Calculated properties

crystal, space group, method, result
Sr2MgAg3Sb4, "P-4m2, No. 115", r2SCAN+rVV10, Vzz at the Sr nucleus 1.48 ×10²¹ V/m²; η of the EFG at Sr 0.02; Sr NQCC (absolute value) 10.9 MHz; frequency of the uppermost Sr NQR line 1.82 MHz; Vzz at the Mg nucleus -0.34 ×10²¹ V/m²; η of the EFG at Mg 0.00
NiFeN, "P4/mmm, No. 123", r2SCAN, iron site moment 2.65 Bohr magnetons; nitrogen site moment 0.09 Bohr magnetons